DFT results

## Au4In7Bi (P-43m, no. 215)
PBEsol results
N(E) within ~0.4 eV of EF: 0.343 states/eV per atom

## MnPt3Sb8 (R-3, no. 148)
GAM results
remark: not the ground state
N(E) within ~0.4 eV of EF: 0.344 states/eV per atom
spin polarization around the Fermi energy: -14.20 %
maximum local spin moment: 3.319 Bohr magnetons

## Ta2FeB2 (P4/mbm), Ga substituting for B, 1 in 12
PBEsol results
N(E) within ~0.4 eV of EF: 0.481 states/eV per atom
spin polarization around the Fermi energy: 31.36 %
net magnetic moment of the simulation cell (spin only): 9.412 Bohr magnetons
maximum local spin moment: 1.615 Bohr magnetons

## HfZr2S2Te3Se (Cm)
TM results
N(E) within ~0.4 eV of EF: 0.216 states/eV per atom

## Pd4Ag3Cu (C2/m)
BEEF-vdW results
N(E) within ~0.4 eV of EF: 0.552 states/eV per atom

## Si4C (Imm2, no. 44), Bi(Si) (site 2 of 5), 1 out of 40
PBEsol results
remark: doubtful: it relaxed to a cell whose proportions differ from the given one's by over 8%
N(E) within ~0.4 eV of EF: 0.127 states/eV per atom

## Zr6C3N2 (C2/m, no. 12)
r2SCAN results
N(E) within ~0.4 eV of EF: 0.293 states/eV per atom

## NbRhPtCu (I-4m2)
r2SCAN+rVV10 results
N(E) within ~0.4 eV of EF: 0.401 states/eV per atom